Simulation summary

SOGGA11 predicts that a substitutional I impurity at the Te site (I$_\text{Te}$) in Sn$_4$Sb$_3$Te [Cmmm, No. 65] (1 of 4 replaced) (remark: doubtful: it includes the strain energy of another functional's geometry) has a substitution energy of 1.0 eV.